## monoclinic GaZn3N3 (space group #14)
r2SCAN results
crystal density: 6.28 g/cm3
energy relative to competing phases: 40 meV/atom
atomisation energy per atom: 3.26 eV/atom

## triclinic FeMnCu2O4 (space group #2)
r2SCAN+U results
crystal density: 5.46 g/cm3
energy relative to competing phases: 10 meV/atom

## orthorhombic BeHgCu2O5 (space group #63)
r2SCAN+rVV10 results
crystal density: 7.21 g/cm3
energy relative to competing phases: 254 meV/atom
atomisation energy per atom: 3.91 eV/atom
density of states at the Fermi energy: 0.39 per eV per atom

## trigonal MoLa2O6 (space group #164)
r2SCAN results
crystal density: 7.02 g/cm3
energy relative to competing phases: 133 meV/atom
atomisation energy per atom: 6.44 eV/atom

## orthorhombic In3Te4Br (space group #33)
r2SCAN+rVV10 results
crystal density: 5.35 g/cm3
energy relative to competing phases: 5 meV/atom
atomisation energy per atom: 2.94 eV/atom

## monoclinic Al6Cu5LiTe12 (space group #5)
r2SCAN results
crystal density: 5.05 g/cm3
energy relative to competing phases: 35 meV/atom
atomisation energy per atom: 3.37 eV/atom

## cubic FeN (space group #225)
r2SCAN results
crystal density: 6.16 g/cm3
atomisation energy per atom: 4.65 eV/atom
density of states at the Fermi energy: 0.11 per eV per atom

## triclinic RuCr2BaO6 (space group #2)
r2SCAN+U results
crystal density: 6.27 g/cm3
energy relative to competing phases: 80 meV/atom
density of states at the Fermi energy: 0.23 per eV per atom

## tetragonal MoBa2O4 (space group #139)
r2SCAN results
crystal density: 6.57 g/cm3
energy relative to competing phases: -9 meV/atom
atomisation energy per atom: 5.71 eV/atom
density of states at the Fermi energy: 0.19 per eV per atom

## triclinic Sn2Au7C (space group #2)
r2SCAN results
crystal density: 13.96 g/cm3
energy relative to competing phases: 38 meV/atom
atomisation energy per atom: 3.82 eV/atom
density of states at the Fermi energy: 0.28 per eV per atom

## orthorhombic Ga3V4Nb (space group #65)
r2SCAN results
crystal density: 7.22 g/cm3
atomisation energy per atom: 4.42 eV/atom
density of states at the Fermi energy: 0.615 per eV per atom

## orthorhombic Nb4O5 (space group #65)
r2SCAN results
crystal density: 6.76 g/cm3
energy relative to competing phases: 32 meV/atom
atomisation energy per atom: 6.83 eV/atom
density of states at the Fermi energy: 0.24 per eV per atom